Computed values

Crystal, Space group, Functional, Formation energy per atom [eV atom⁻¹]
LuRh3Ge2, "P6/mmm, no. 191", r²SCAN, -0.80
Li2Co4O5, I-4m2, r²SCAN, -1.32
Li2Ni3CuB3, C222, r²SCAN, -0.28
NbMoN, "P4/nmm, no. 129", r²SCAN, -0.90
SrThI6, "P-31c, no. 163", r2SCAN+rVV10, -1.56
MnAu2, "I4/mmm, no. 139", r²SCAN, -0.30
PtGeTe, "P2_13, no. 198", r2SCAN+rVV10, -0.48
LuNi4Cu, P-6m2, PBE, -0.30
Mn3CrO6, "Ibca, no. 73", r2SCAN+U, -2.09
Mo3BC, "Cmcm, no. 63", r²SCAN, -0.27
K3Fe2Cl9, "Cm, no. 8", r2SCAN+U+rVV10, -1.60
zircon-type SmAsO4, -, r²SCAN, -2.59
SrYCo2O6, "Cm, no. 8", r²SCAN, -2.23
KNa2Cu3P2, "R-3m, no. 166", HSEsol, -0.41
HgRh2O4, Fd-3m, r²SCAN, -0.79
YOBr, Cmcm, r2SCAN+D3, -3.25